DFT results

Compound, Space group, Case, Method, Remark, Result
hexagonal Ni3N, -, -, r²SCAN, -, density of states within about 0.2 eV of the Fermi energy 0.566 states/eV per atom
Mg2BC2, I4/mmm, -, HSE12, -, density of states within about 0.2 eV of the Fermi energy 0.153 states/eV per atom
MgTl, Pm-3m, on the lattice of LiTl, GGA-PBEsol, -, density of states within about 0.2 eV of the Fermi energy 0.301 states/eV per atom; average band velocity magnitude at E_F 16.77 10⁵ m/s
YTi2Rh3, P4/mmm, -, WC, doubtful, density of states within about 0.2 eV of the Fermi energy 0.720 states/eV per atom
TaIrPtNi, I-4m2, -, LDA, -, density of states within about 0.2 eV of the Fermi energy 0.726 states/eV per atom; average band velocity magnitude at E_F 3.374 10⁵ m/s
LaYInZn, F-43m, -, r²SCAN, -, density of states within about 0.2 eV of the Fermi energy 0.771 states/eV per atom; average band velocity magnitude at E_F 3.197 10⁵ m/s
Sc6O, P-31m, -, optB88-vdW, -, density of states within about 0.2 eV of the Fermi energy 1.507 states/eV per atom
Ta2RhRu, P4/mmm, -, r²SCAN, -, density of states within about 0.2 eV of the Fermi energy 0.973 states/eV per atom; polarization-averaged intraband plasma energy 6.192 eV; Drude ħω_p (ab-plane component) 6.611 eV; c-axis unscreened plasma energy 5.256 eV; directionally averaged resistivity–mean free path product 6.921 10⁻¹⁶ Ω m²; ρλ perpendicular to the c-axis 6.310 10⁻¹⁶ Ω m²
LuZrGe4, Pm, -, r2SCAN+SOC, -, density of states within about 0.2 eV of the Fermi energy 0.270 states/eV per atom
TaNiSi, P-6m2, -, r2SCAN+rVV10, -, density of states within about 0.2 eV of the Fermi energy 0.451 states/eV per atom; average band velocity magnitude at E_F 2.849 10⁵ m/s
Mg4LaZn, P4/mmm, -, AM05, doubtful, density of states within about 0.2 eV of the Fermi energy 0.486 states/eV per atom
BaCu2Al, R-3m, -, r²SCAN, -, density of states within about 0.2 eV of the Fermi energy 0.495 states/eV per atom; average band velocity magnitude at E_F 5.971 10⁵ m/s; polarization-averaged intraband plasma energy 5.192 eV; Drude ħω_p (ab-plane component) 6.135 eV; c-axis unscreened plasma energy 2.365 eV; directionally averaged resistivity–mean free path product 14.20 10⁻¹⁶ Ω m²
Mg4IrAgSn2, P-6m2, -, GGA-PBEsol, -, density of states within about 0.2 eV of the Fermi energy 0.257 states/eV per atom; shear modulus (VRH average) 33.78 GPa; VRH-averaged elastic modulus E 88.75 GPa; elastic stiffness c11 151.5 GPa; elastic stiffness c12 103.7 GPa; elastic stiffness c13 22.58 GPa
LuPdCuSn, F-43m, -, GGA-PBEsol, -, density of states within about 0.2 eV of the Fermi energy 0.333 states/eV per atom; average band velocity magnitude at E_F 6.461 10⁵ m/s; shear modulus (VRH average) 30.25 GPa; VRH-averaged elastic modulus E 83.70 GPa; elastic stiffness c11 137.9 GPa; elastic stiffness c12 110.5 GPa
SrHg, Pm-3m, -, SCAN, -, density of states within about 0.2 eV of the Fermi energy 0.626 states/eV per atom; average band velocity magnitude at E_F 6.856 10⁵ m/s
FePtP, P4/nmm, -, LDA, -, density of states within about 0.2 eV of the Fermi energy 0.822 states/eV per atom
Zn5SSe3Te, R3m, -, vdW-DF-C09, -, density of states within about 0.2 eV of the Fermi energy 0.166 states/eV per atom
TiPtPdZn, I-4m2, -, GGA-PBEsol, -, density of states within about 0.2 eV of the Fermi energy 0.622 states/eV per atom; average band velocity magnitude at E_F 1.714 10⁵ m/s; shear modulus (VRH average) 71.98 GPa; VRH-averaged elastic modulus E 192.6 GPa; elastic stiffness c11 241.9 GPa; elastic stiffness c12 182.8 GPa
BaCdIn3, I-4m2, -1% uniaxial strain along [100], r²SCAN, -, density of states within about 0.2 eV of the Fermi energy 0.298 states/eV per atom; strain energy per atom 0.420 meV atom⁻¹; applied uniaxial stress (σ > 0 for tension) -0.591 GPa
IrCuAl4, I422, -, GGA-PBEsol, -, density of states within about 0.2 eV of the Fermi energy 0.370 states/eV per atom; polarization-averaged intraband plasma energy 5.681 eV; Drude ħω_p (ab-plane component) 6.044 eV; c-axis unscreened plasma energy 4.874 eV; directionally averaged resistivity–mean free path product 11.52 10⁻¹⁶ Ω m²; ρλ perpendicular to the c-axis 10.15 10⁻¹⁶ Ω m²
LuCoSi, P4/nmm, -, GGA-PBEsol, -, density of states within about 0.2 eV of the Fermi energy 0.760 states/eV per atom; shear modulus (VRH average) 66.69 GPa; VRH-averaged elastic modulus E 168.4 GPa; elastic stiffness c11 205.2 GPa; elastic stiffness c12 68.98 GPa; elastic stiffness c13 95.29 GPa
CaNiSiGe2, I4mm, in the CaPtSiGe2 lattice, MS2, -, density of states within about 0.2 eV of the Fermi energy 0.376 states/eV per atom
Al2BiPTe4, P2/m, -, GGA-PBEsol, -, density of states within about 0.2 eV of the Fermi energy 0.440 states/eV per atom; shear modulus (VRH average) 18.38 GPa; VRH-averaged elastic modulus E 49.64 GPa; VRH Poisson's ratio 0.350; longitudinal acoustic velocity (polycrystalline average) 3.521 km s⁻¹; aggregate shear-wave velocity V_S 1.691 km s⁻¹
Fe2Pd3Zn, P4/mmm, -, HSEsol, -, density of states within about 0.2 eV of the Fermi energy 0.359 states/eV per atom; spin polarization near the Fermi level -49.27 %; largest atomic spin magnetic moment 3.526 Bohr magnetons